Simulation summary

According to PBEsol, a (100) slab of orthorhombic CoMoNbTi (#44) (8.0 Å thick film) (remark: doubtful: the cells may differ in a second way, such as a distortion that only some of them made, so their differences needn't come from the stated change) has a total magnetic moment per atom of 0.08 μB/atom.
At the LDA level, orthorhombic Al₃Mn (#69) shows a total magnetic moment per atom of 0.41 μB/atom.
At the HSE06 level, a (110) slab of tetragonal ZnAgGd₂ (#123) (5.1 Å thick film) shows a total magnetic moment per atom of 4.09 μB/atom.
At the HSE06 level, the (110) surface of Co4Pt5Ni (P4/mmm) (3.8 Å film) (remark: doubtful: the cells may be in different spin or electronic states, so their differences needn't come from the stated change) shows a total magnetic moment per atom of 1.28 μB/atom.
According to HSE12s, a (100) slab of orthorhombic MoYO₃ (#62) (11.8 Å thick film) (remark: not the ground state) has a total magnetic moment per atom of 0.60 μB/atom.
At the LDA+U+SOC level, NdTe3 (Cmcm) shows a total magnetic moment per atom of 0.73 μB/atom.
At the r2SCAN level, a (010) slab of orthorhombic Co₅Cr (#38) (4.9 Å thick film) (remark: doubtful) shows a total magnetic moment per atom of 1.50 μB/atom.
According to SOGGA11, tetragonal GaNi₆Fe (#123) has a total magnetic moment per atom of 0.64 μB/atom.
At the PBEsol level, a (100) slab of tetragonal FeHf₄ (#87) (3.8 Å thick film) shows a total magnetic moment per atom of 0.00 μB/atom.
At the WC level, Sr2OsRhO6 (R-3) shows a total magnetic moment per atom of 0.27 μB/atom.
According to HSE06, a (11-20) slab of trigonal Cu₃Ni₂Pt (#156) (5.2 Å thick film) has a total magnetic moment per atom of 0.35 μB/atom.
According to HSE06, a (110) slab of L21 InPd₂Gd (7.1 Å thick film) has a total magnetic moment per atom of 1.83 μB/atom.
At the PBEsol level, a (100) slab of tetragonal Ni₃Mn (#139) (5.3 Å thick film) shows a total magnetic moment per atom of 1.28 μB/atom.
According to HSE06, a (110)-oriented slab of Cu₄Pd₄Mn (ca. 11 Å thick, in the ordered crystal's own setting) has a total magnetic moment per atom of 0.52 μB/atom.
At the LDA level, tetragonal NbTaCr₂F₁₂ (#139) shows a total magnetic moment per atom of 0.28 μB/atom.
At the PBEsol level, rhombohedral Co₃Fe₂ (#166) (remark: not the ground state) shows a total magnetic moment per atom of 1.70 μB/atom.
According to r2SCAN, the (110) surface of CsUAuSe3 (Cmcm) (4.0 Å film) has a total magnetic moment per atom of 0.33 μB/atom.
According to PBEsol, a (110)-oriented slab of ZnIr₄Fe (around 8 angstroms thick, outermost iron swapped out for osmium) has a total magnetic moment per atom of 0.13 μB/atom.
At the HSE06 level, a (101) slab of tetragonal Ni₂Ba₃O₆ (#139) (11.4 Å thick film) shows a total magnetic moment per atom of 0.30 μB/atom.
At the LDA level, a (11-20) slab of rhombohedral Cu₂Co₅ (#166) (3.7 Å thick film) shows a total magnetic moment per atom of 1.25 μB/atom.
According to HSE06, LaCo2SiP (I4mm) has a total magnetic moment per atom of 0.36 μB/atom.
According to HSE06+D3(BJ), monoclinic TaFeTe₃ (#11) has a total magnetic moment per atom of 0.51 μB/atom.
At the PBEsol level, a (100) slab of orthorhombic AlMn₅ (#65) (3.9 Å thick film) (remark: doubtful) shows a total magnetic moment per atom of 0.19 μB/atom.
According to PBEsol, a (100) slab of tetragonal Al₅Co₂Ta (#139) (5.8 Å thick film) has a total magnetic moment per atom of 0.12 μB/atom.
According to PBEsol, a (11-20) slab of rhombohedral Cu₂AgNi (#160) (5.3 Å thick film) has a total magnetic moment per atom of 0.10 μB/atom.
According to r2SCAN, a (100) slab of tetragonal FeMnLaSi₂ (#119) (5.9 Å thick film) has a total magnetic moment per atom of 1.14 μB/atom.
According to PBEsol+SOC, a (100) slab of tetragonal U₂SbN₂ (#139) (7.6 Å thick film) (remark: doubtful) has a total magnetic moment per atom of 0.29 μB/atom.
According to PBEsol+SOC, a (100) slab of tetragonal CoFeSrSi₂ (#119) (5.9 Å thick film) has a total magnetic moment per atom of 0.26 μB/atom.
At the PBEsol level, the (110) surface of Hf5Mn4Ru (P4/mmm) (8.9 Å film) shows a total magnetic moment per atom of 0.61 μB/atom.
At the HSE06 level, IrCo (P-6m2) shows a total magnetic moment per atom of 1.40 μB/atom.
At the HISS level, a (100) slab of tetragonal Ni₄Pt₄Co (#139) (7.9 Å thick film) shows a total magnetic moment per atom of 0.88 μB/atom.
According to HISS, orthorhombic VTi₂HfO₈ (#71) has a total magnetic moment per atom of 0.08 μB/atom.